{"compound": "amorphous multicomponent oxide with In, Ga and Zn cations in a mole ratio of 5:1:3", "system": "In atom (bonded to 6 O; 3.19 Å from the defect) at an O vacancy holding one H (charge +1; as H on metal; the missing O was bonded to 2 In and 1 Zn; nearest metals In at 2.1 Å, In at 2.1 Å, Zn at 2.2 Å, In at 3.2 Å and Zn at 3.2 Å)", "method": "r2SCAN", "remark": "not checked against measurements; a learned potential made the glass; without the cell's charged background, about 0.2 eV higher per unit of positive charge; with the core hole its sign may differ", "initial-state chemical shift of the In 1s binding energy from its mean in the defect-free film [eV]": -0.03, "initial-state In 1s core-level shift (CLS) from the same atom's binding energy in the pristine structure [eV]": 0.04}
{"compound": "amorphous In-Ga-Zn oxide (In:Ga:Zn = 5:1:6)", "system": "In atom (bonded to 6 O; to 5 O without the defect; 2.93 Å from the defect) at an O vacancy (charge 0; the missing O was bonded to 3 In and 1 Zn; nearest metals In at 1.5 Å, Zn at 1.8 Å, In at 2.3 Å, In at 2.9 Å and Zn at 3.3 Å)", "method": "r2SCAN", "remark": "not checked against measurements; a learned potential made the glass; with the core hole its sign may differ", "initial-state chemical shift of the In 1s binding energy from its mean in the defect-free film [eV]": 0.18, "initial-state In 1s core-level shift (CLS) from the same atom's binding energy in the pristine structure [eV]": 0.16}
{"compound": "amorphous InGaZnO4", "system": "In atom (bonded to 5 O; 3.17 Å from the defect) at interstitial H (charge -1; as H on metal; nearest metals Zn at 1.7 Å, Zn at 1.8 Å, In at 2.2 Å, Zn at 2.5 Å and In at 3.2 Å)", "method": "r2SCAN", "remark": "not checked against measurements; a learned potential made the glass; usually not the lowest form at this charge; without the cell's charged background, about 0.2 eV higher per unit of positive charge; with the core hole its sign may differ", "initial-state chemical shift of the In 1s binding energy from its mean in the defect-free film [eV]": 0.32, "initial-state In 1s core-level shift (CLS) from the same atom's binding energy in the pristine structure [eV]": 0.05}
{"compound": "amorphous In-Ga-Zn oxide (In:Ga:Zn = 3:1:1)", "system": "In atom (bonded to 6 O; 3.46 Å from the defect) at an O vacancy (charge 0; the missing O was bonded to 1 In and 2 Ga; nearest metals Ga at 1.6 Å, In at 1.7 Å, Ga at 2.4 Å, Zn at 2.6 Å and In at 3.4 Å)", "method": "r2SCAN", "remark": "not checked against measurements; a learned potential made the glass; with the core hole its sign may differ", "initial-state chemical shift of the In 1s binding energy from its mean in the defect-free film [eV]": -0.08, "initial-state In 1s core-level shift (CLS) from the same atom's binding energy in the pristine structure [eV]": -0.01}
{"compound": "amorphous In-Ga-O with In:Ga = 3:1", "system": "In atom (bonded to 6 O; 3.06 Å from the defect) at interstitial H (charge -1; as H on metal; nearest metals In at 1.8 Å, In at 2.1 Å, In at 3.1 Å, In at 3.5 Å and In at 3.7 Å)", "method": "r2SCAN", "remark": "not checked against measurements; a learned potential made the glass; usually not the lowest form at this charge; without the cell's charged background, about 0.2 eV higher per unit of positive charge; with the core hole its sign may differ", "initial-state chemical shift of the In 1s binding energy from its mean in the defect-free film [eV]": -0.39, "initial-state In 1s core-level shift (CLS) from the same atom's binding energy in the pristine structure [eV]": 0.20}
{"compound": "amorphous multicomponent oxide with In, Ga and Zn cations in a mole ratio of 2:3:1", "system": "In atom (bonded to 5 O; 3.90 Å from the defect) at an O vacancy holding one H (charge -1; as H on metal; the missing O was bonded to 1 In and 2 Ga; nearest metals Ga at 1.8 Å, Ga at 1.8 Å, In at 2.1 Å, Ga at 3.6 Å and Ga at 3.6 Å)", "method": "r2SCAN", "remark": "not checked against measurements; a learned potential made the glass; it may ionize in a larger cell; metals trap two of the electrons, and in HSE06 such forms are almost never as stable as charge +1; without the cell's charged background, about 0.2 eV higher per unit of positive charge; with the core hole its sign may differ", "initial-state chemical shift of the In 1s binding energy from its mean in the defect-free film [eV]": 0.10, "initial-state In 1s core-level shift (CLS) from the same atom's binding energy in the pristine structure [eV]": -0.08}
{"compound": "amorphous In-Ga-Zn oxide (In:Ga:Zn = 1:1:2)", "system": "In atom (bonded to 6 O; 3.52 Å from the defect) at an O vacancy holding one H (charge -1; as H on metal; the missing O was bonded to 2 In and 2 Zn; nearest metals Zn at 1.6 Å, In at 1.9 Å, Zn at 2.3 Å, In at 2.8 Å and Zn at 3.5 Å)", "method": "r2SCAN", "remark": "not checked against measurements; a learned potential made the glass; metals trap two of the electrons, and in HSE06 such forms are almost never as stable as charge +1; without the cell's charged background, about 0.2 eV higher per unit of positive charge; with the core hole its sign may differ", "initial-state chemical shift of the In 1s binding energy from its mean in the defect-free film [eV]": 0.12, "initial-state In 1s core-level shift (CLS) from the same atom's binding energy in the pristine structure [eV]": 0.13}
{"compound": "amorphous multicomponent oxide with In, Ga and Zn cations in a mole ratio of 4:2:3", "system": "In atom (bonded to 5 O; 3.86 Å from the defect) at interstitial H (charge -1; as H on metal; nearest metals In at 1.8 Å, In at 2.2 Å, Zn at 2.4 Å, In at 2.5 Å and In at 3.1 Å)", "method": "r2SCAN", "remark": "not checked against measurements; a learned potential made the glass; usually not the lowest form at this charge; without the cell's charged background, about 0.2 eV higher per unit of positive charge; with the core hole its sign may differ", "initial-state chemical shift of the In 1s binding energy from its mean in the defect-free film [eV]": -0.23, "initial-state In 1s core-level shift (CLS) from the same atom's binding energy in the pristine structure [eV]": -0.19}
{"compound": "amorphous multicomponent oxide with In, Ga and Zn cations in a mole ratio of 3:1:2", "system": "In atom (bonded to 5 O; 3.44 Å from the defect) at interstitial H (charge +1; as a hydroxyl; nearest metals Zn at 2.5 Å, In at 2.7 Å, Ga at 2.8 Å, Ga at 3.0 Å and In at 3.1 Å)", "method": "r2SCAN", "remark": "not checked against measurements; a learned potential made the glass; the structure isn't a minimum in HSE06; without the cell's charged background, about 0.2 eV higher per unit of positive charge; with the core hole its sign may differ", "initial-state chemical shift of the In 1s binding energy from its mean in the defect-free film [eV]": -0.04, "initial-state In 1s core-level shift (CLS) from the same atom's binding energy in the pristine structure [eV]": 0.04}
{"compound": "amorphous In-Zn oxide (In:Zn = 2:1)", "system": "In atom (bonded to 5 O and 1 H; to 6 O without the defect; 1.90 Å from the defect) at an O vacancy holding one H (charge -1; as H on metal; the missing O was bonded to 3 In and 1 Zn; nearest metals Zn at 1.8 Å, In at 1.8 Å, In at 2.2 Å, Zn at 2.9 Å and In at 3.2 Å)", "method": "r2SCAN", "remark": "not checked against measurements; a learned potential made the glass; it may ionize in a larger cell; metals trap two of the electrons, and in HSE06 such forms are almost never as stable as charge +1; without the cell's charged background, about 0.2 eV higher per unit of positive charge; with the core hole its sign may differ", "initial-state chemical shift of the In 1s binding energy from its mean in the defect-free film [eV]": 0.35, "initial-state In 1s core-level shift (CLS) from the same atom's binding energy in the pristine structure [eV]": 0.29}
{"compound": "amorphous In-Ga-O with In:Ga = 1:5", "system": "In atom (bonded to 6 O; 2.85 Å from the defect) at interstitial H (charge -1; as a hydroxyl; nearest metals Ga at 2.5 Å, In at 2.5 Å, Ga at 2.5 Å, Ga at 2.8 Å and In at 2.9 Å)", "method": "r2SCAN", "remark": "not checked against measurements; a learned potential made the glass; metals trap two of the electrons, and in HSE06 such forms are almost never as stable as charge +1; without the cell's charged background, about 0.2 eV higher per unit of positive charge; with the core hole its sign may differ", "initial-state chemical shift of the In 1s binding energy from its mean in the defect-free film [eV]": 0.23, "initial-state In 1s core-level shift (CLS) from the same atom's binding energy in the pristine structure [eV]": 0.12}
{"compound": "amorphous In-Zn oxide (In:Zn = 5:1)", "system": "In atom (bonded to 5 O; 2.82 Å from the defect) at an O vacancy (charge +2; the missing O was bonded to 4 In; nearest metals In at 2.1 Å, In at 2.2 Å, In at 2.4 Å, In at 2.8 Å and In at 3.6 Å)", "method": "r2SCAN", "remark": "not checked against measurements; a learned potential made the glass; without the cell's charged background, about 0.2 eV higher per unit of positive charge; with the core hole its sign may differ", "initial-state chemical shift of the In 1s binding energy from its mean in the defect-free film [eV]": 0.04, "initial-state In 1s core-level shift (CLS) from the same atom's binding energy in the pristine structure [eV]": -0.04}
{"compound": "amorphous multicomponent oxide with In, Ga and Zn cations in a mole ratio of 10:1:1", "system": "In atom (bonded to 6 O; 3.82 Å from the defect) at interstitial H (charge -1; as a hydroxyl; nearest metals Zn at 2.5 Å, In at 2.6 Å, In at 2.7 Å, In at 3.4 Å and In at 3.6 Å)", "method": "r2SCAN", "remark": "not checked against measurements; a learned potential made the glass; it may ionize in a larger cell; metals trap two of the electrons, and in HSE06 such forms are almost never as stable as charge +1; includes a lasting rearrangement of the glass; without the cell's charged background, about 0.2 eV higher per unit of positive charge; with the core hole its sign may differ", "initial-state chemical shift of the In 1s binding energy from its mean in the defect-free film [eV]": -0.28, "initial-state In 1s core-level shift (CLS) from the same atom's binding energy in the pristine structure [eV]": 0.11}
{"compound": "amorphous In-Ga-O with In:Ga = 2:1", "system": "In atom (bonded to 6 O; 3.49 Å from the defect) at an O vacancy holding two H (charge 0; as two H on metals; the missing O was bonded to 4 In; nearest metals In at 2.1 Å, In at 2.2 Å, In at 2.6 Å, In at 2.6 Å and In at 3.5 Å)", "method": "r2SCAN", "remark": "not checked against measurements; a learned potential made the glass; with the core hole its sign may differ", "initial-state chemical shift of the In 1s binding energy from its mean in the defect-free film [eV]": -0.35, "initial-state In 1s core-level shift (CLS) from the same atom's binding energy in the pristine structure [eV]": -0.08}
{"compound": "amorphous multicomponent oxide with In, Ga and Zn cations in a mole ratio of 4:1:1", "system": "In atom (bonded to 5 O; to 6 O without the defect; 2.55 Å from the defect) at an O vacancy holding one H (charge -1; as H on metal; the missing O was bonded to 3 In and 1 Zn; nearest metals Ga at 1.7 Å, In at 1.7 Å, In at 2.5 Å, In at 2.9 Å and Zn at 3.2 Å)", "method": "r2SCAN", "remark": "not checked against measurements; a learned potential made the glass; metals trap two of the electrons, and in HSE06 such forms are almost never as stable as charge +1; without the cell's charged background, about 0.2 eV higher per unit of positive charge; with the core hole its sign may differ", "initial-state chemical shift of the In 1s binding energy from its mean in the defect-free film [eV]": 0.33, "initial-state In 1s core-level shift (CLS) from the same atom's binding energy in the pristine structure [eV]": 0.50}
{"compound": "amorphous multicomponent oxide with In, Ga and Zn cations in a mole ratio of 1:2:1", "system": "In atom (bonded to 4 O and 1 H; to 5 O without the defect; 1.93 Å from the defect) at an O vacancy holding one H (charge +1; as H on metal; the missing O was bonded to 1 In, 1 Ga and 1 Zn; nearest metals Ga at 1.8 Å, In at 2.1 Å, Zn at 2.5 Å, Ga at 2.8 Å and Zn at 3.4 Å)", "method": "r2SCAN", "remark": "not checked against measurements; a learned potential made the glass; without the cell's charged background, about 0.2 eV higher per unit of positive charge; with the core hole its sign may differ", "initial-state chemical shift of the In 1s binding energy from its mean in the defect-free film [eV]": 0.33, "initial-state In 1s core-level shift (CLS) from the same atom's binding energy in the pristine structure [eV]": 0.36}
{"compound": "amorphous In-Ga-Zn oxide (In:Ga:Zn = 1:3:2)", "system": "In atom (bonded to 5 O; 3.96 Å from the defect) at an O vacancy holding one H (charge -1; as H on metal; the missing O was bonded to 2 In, 1 Ga and 1 Zn; nearest metals Ga at 1.8 Å, In at 1.9 Å, Zn at 2.6 Å, In at 3.0 Å and Ga at 3.6 Å)", "method": "r2SCAN", "remark": "not checked against measurements; a learned potential made the glass; it may ionize in a larger cell; metals trap two of the electrons, and in HSE06 such forms are almost never as stable as charge +1; without the cell's charged background, about 0.2 eV higher per unit of positive charge; with the core hole its sign may differ", "initial-state chemical shift of the In 1s binding energy from its mean in the defect-free film [eV]": 0.26, "initial-state In 1s core-level shift (CLS) from the same atom's binding energy in the pristine structure [eV]": 0.30}
{"compound": "amorphous In-Ga oxide (In:Ga = 1:1)", "system": "In atom (with a share of the trapped electrons; neighbours O at 2.11, 2.16, 2.24, 2.25 and 2.28 Å; nearest metal In at 2.91 Å; 2.39 Å from the defect) at an O vacancy holding one H (charge -1; as H on metal; the missing O was bonded to 3 In and 1 Ga; nearest metals In at 2.0 Å, Ga at 2.1 Å, In at 2.2 Å, In at 2.4 Å and Ga at 3.2 Å)", "method": "r2SCAN", "remark": "not checked against measurements; a learned potential made the glass; it may ionize in a larger cell; metals trap two of the electrons, and in HSE06 such forms are almost never as stable as charge +1; without the cell's charged background, about 0.2 eV higher per unit of positive charge; with the core hole its sign may differ", "initial-state chemical shift of the In 1s binding energy from its mean in the defect-free film [eV]": 0.06, "initial-state In 1s core-level shift (CLS) from the same atom's binding energy in the pristine structure [eV]": -0.14}
{"compound": "amorphous multicomponent oxide with In, Ga and Zn cations in a mole ratio of 1:1:4", "system": "In atom (bonded to 6 O; 2.77 Å from the defect) at interstitial H (charge -1; as a hydroxyl; nearest metals Ga at 2.5 Å, Zn at 2.7 Å, In at 2.8 Å, Ga at 3.4 Å and Zn at 3.6 Å)", "method": "r2SCAN", "remark": "not checked against measurements; a learned potential made the glass; metals trap two of the electrons, and in HSE06 such forms are almost never as stable as charge +1; includes a lasting rearrangement of the glass; without the cell's charged background, about 0.2 eV higher per unit of positive charge; with the core hole its sign may differ", "initial-state chemical shift of the In 1s binding energy from its mean in the defect-free film [eV]": 0.51, "initial-state In 1s core-level shift (CLS) from the same atom's binding energy in the pristine structure [eV]": 0.48}
{"compound": "amorphous multicomponent oxide with In, Ga and Zn cations in a mole ratio of 2:1:1", "system": "In atom (bonded to 5 O; 3.88 Å from the defect) at an O vacancy (charge 0; the missing O was bonded to 3 In and 1 Ga; nearest metals In at 1.5 Å, In at 1.9 Å, Ga at 2.4 Å, In at 2.8 Å and Zn at 3.2 Å)", "method": "r2SCAN", "remark": "not checked against measurements; a learned potential made the glass; includes a lasting rearrangement of the glass; with the core hole its sign may differ", "initial-state chemical shift of the In 1s binding energy from its mean in the defect-free film [eV]": 0.46, "initial-state In 1s core-level shift (CLS) from the same atom's binding energy in the pristine structure [eV]": 0.33}